First-principles data

| Compound | Case | Method | Remark | Harmonic wavenumber [cm-1] |
|---|---|---|---|---|
| α-cristobalite SiO$_{2}$(101) surface with 4.9 single silanol groups per nm² | gain peak (mostly the antisymmetric C-H stretch of CH3 bonded to Si) in the infrared difference spectrum (after less before, reacting groups only, field normal to the surface, 20 cm-1 line width) of the step Hf-O-H* + SiMe3(NMe2) → Hf-O-SiMe3* + HNMe2 (earlier: HfCl4 binds at O-H and loses Cl as HCl, then H2O replaces the grafted group's Cl with OH, releasing HCl (three times)), cell area 1.6 nm² | r2SCAN+rVV10 | such values missed their lab check in r2SCAN+rVV10; the product may have lower forms | 3093 |